- acetic acid adsorbed on β-Si3N4(0001) with 6.0 F and 6.0 NH per nm², non-dissociative adsorption, θ = 0.67 nm⁻²: r²SCAN+rVV10 Q_Bader(adsorbate), net 0.03 e, adsorption-induced change in vacuum level, ΔE_vac -0.41 eV
- SiHCl3 adsorbed on the α-cristobalite SiO2 (101) surface with 2.4 OSiMe3 nm⁻² and 2.4 OH nm⁻², non-dissociative adsorption, θ = 0.61 nm⁻²: r²SCAN+rVV10 (remark: one of several forms of this termination) Q_Bader(adsorbate), net 0.00 e, adsorption-induced change in vacuum level, ΔE_vac 0.05 eV
- Ti(CH3)2Cp adsorbed on Si-terminated C54-TiSi2(111): rev-vdW-DF2 (remark: some starts fell apart, so it may be short-lived) adsorbate net charge from Bader charge analysis -0.05 e, ΔΦ (after minus before adsorption) at one adsorbate per 1.36 nm² -0.61 eV, highest harmonic wavenumber of the adsorbate 3162 cm-1
- Co/Si-terminated CoSi2(110) with adsorbed CH3CO: rev-vdW-DF2 adsorbate net charge from Bader charge analysis -1.13 e, ΔΦ (after minus before adsorption) at one adsorbate per 1.21 nm² -0.39 eV, highest harmonic wavenumber of the adsorbate 3042 cm-1
- atomic Al adsorbed on Al-terminated RuAl(100): rev-vdW-DF2 adsorbate net charge from Bader charge analysis -0.22 e, ΔΦ (after minus before adsorption) at one adsorbate per 1.07 nm² 0.55 eV, highest harmonic wavenumber of the adsorbate 196 cm-1
- Al(acac)(CH3)/Ru(0001) adsorption complex, acac: acetylacetonate: rev-vdW-DF2 adsorbate net charge from Bader charge analysis -0.09 e, ΔΦ (after minus before adsorption) at one adsorbate per 1.02 nm² -0.82 eV, highest harmonic wavenumber of the adsorbate 3035 cm-1
- ZnEt2 adsorbed on bare θ-TaN(0001), ending in Ta, non-dissociative adsorption, θ = 1.12 nm⁻²: r²SCAN+rVV10 (remark: the surface is metastable, as it has a lower form; at best metastable, as a reacted form is lower in r2SCAN+rVV10) Q_Bader(adsorbate), net -0.70 e, work function change upon adsorption -0.45 eV
- ZrI4 adsorbed on hydroxylated α-Al2O3(0001), with 15.3 bridging OH per nm², coverage 0.73 per nm², intact: r²SCAN+rVV10 Q_Bader(adsorbate), net -0.02 e, adsorption-induced change in vacuum level, ΔE_vac 2.07 eV
- Al(NMe2)3 adsorbed on bare Ir(111), non-dissociative adsorption, θ = 0.98 nm⁻²: r²SCAN+rVV10 Q_Bader(adsorbate), net 0.59 e, work function change upon adsorption -1.41 eV
- Mo((CH3)3CN)2(NH3) adsorbed on Mo/N-terminated β-Mo2N(001): rev-vdW-DF2 (remark: the program warned about an electronic state) adsorbate net charge from Bader charge analysis -0.62 e, ΔΦ (after minus before adsorption) at one adsorbate per 1.62 nm² -0.97 eV, highest harmonic wavenumber of the adsorbate 3437 cm-1
- Mo(NMe2)4 adsorbed on W(110), with half a layer of O in threefold hollows (2×1), coverage 0.88 per nm², intact: r²SCAN+rVV10 Q_Bader(adsorbate), net 0.41 e, work function change upon adsorption -1.88 eV, modulus of the adsorbate's Hirshfeld-projected spin magnetic moment 0.87 μB
- BuSH adsorbed on bare monoclinic WO3(001), non-dissociative adsorption, θ = 0.92 nm⁻²: r²SCAN+rVV10 Q_Bader(adsorbate), net 0.17 e, adsorption-induced change in vacuum level, ΔE_vac -0.73 eV
- Mo(N(CH3)2) adsorbed on Si-terminated tetragonal MoSi2(112): rev-vdW-DF2 adsorbate net charge from Bader charge analysis -0.47 e, ΔΦ (after minus before adsorption) at one adsorbate per 1.24 nm² -0.69 eV, highest harmonic wavenumber of the adsorbate 3014 cm-1
- CCHCHC(C)CHC adsorbate on Rh(111): rev-vdW-DF2 adsorbate net charge from Bader charge analysis -0.86 e, ΔΦ (after minus before adsorption) at one adsorbate per 1.01 nm² -0.79 eV, highest harmonic wavenumber of the adsorbate 3075 cm-1
- Ti(N(CH3)2)CpN adsorbed on N/Ti-terminated TiN(100): rev-vdW-DF2 adsorbate net charge from Bader charge analysis -0.60 e, ΔΦ (after minus before adsorption) at one adsorbate per 1.34 nm² 0.16 eV, highest harmonic wavenumber of the adsorbate 3158 cm-1
- MeOH adsorbed on fluorinated monoclinic ZrO2(-111), with 18.0 F per nm², coverage 0.75 per nm², intact: r²SCAN+rVV10 (remark: the surface is metastable, as it has a lower form; a bond of the surface opens) Q_Bader(adsorbate), net 0.09 e, adsorption-induced change in vacuum level, ΔE_vac -0.48 eV
- Ni/Si-terminated NiSi(111) with adsorbed CH3CH(CH3)NC(CH2)NCH(CH3)CH3: rev-vdW-DF2 adsorbate net charge from Bader charge analysis -1.34 e, ΔΦ (after minus before adsorption) at one adsorbate per 1.54 nm² -0.93 eV, highest harmonic wavenumber of the adsorbate 3156 cm-1
- CoCp(CO)2 adsorbed on hydroxylated monoclinic HfO2(-111), with 2.3 terminal OH and 2.3 bridging OH per nm², non-dissociative adsorption, θ = 0.76 nm⁻²: r²SCAN+rVV10 (remark: a bond of the surface opens) Q_Bader(adsorbate), net -0.12 e, adsorption-induced change in vacuum level, ΔE_vac -0.47 eV
- CH3N(CH)CH2 adsorbate on Mo(110): rev-vdW-DF2 adsorbate net charge from Bader charge analysis -0.96 e, ΔΦ (after minus before adsorption) at one adsorbate per 1.12 nm² -0.77 eV, highest harmonic wavenumber of the adsorbate 3037 cm-1
- adsorbed CH3CH2CH on the Ru/Si-terminated (110) surface of CsCl-type RuSi: rev-vdW-DF2 adsorbate net charge from Bader charge analysis -0.89 e, ΔΦ (after minus before adsorption) at one adsorbate per 0.97 nm² -0.44 eV, highest harmonic wavenumber of the adsorbate 3012 cm-1
- iPrOH adsorbed on Ge(100)-(2×1), with one H on each dimer atom, coverage 0.78 per nm², intact: r²SCAN+rVV10 Q_Bader(adsorbate), net -0.03 e, adsorption-induced change in vacuum level, ΔE_vac -0.31 eV
- adsorbed SiF4 on Si(111):H with every surface Si site bearing one H, non-dissociative adsorption, θ = 0.87 nm⁻²: r²SCAN+rVV10 Q_Bader(adsorbate), net -0.03 e, adsorption-induced change in vacuum level, ΔE_vac 0.02 eV
- hydroxylated wurtzite ZnO(0001) (5.6 bridging OH per nm²) with adsorbed InCl3, non-dissociative adsorption, θ = 0.92 nm⁻²: r²SCAN+rVV10 (remark: the slab has an unscreened polarization field; a bond of the surface opens) Q_Bader(adsorbate), net -0.06 e, adsorption-induced change in vacuum level, ΔE_vac 2.76 eV
- SiHCl adsorbate on Cu(111): rev-vdW-DF2 adsorbate net charge from Bader charge analysis 0.10 e, ΔΦ (after minus before adsorption) at one adsorbate per 0.9 nm² 0.15 eV, highest harmonic wavenumber of the adsorbate 2085 cm-1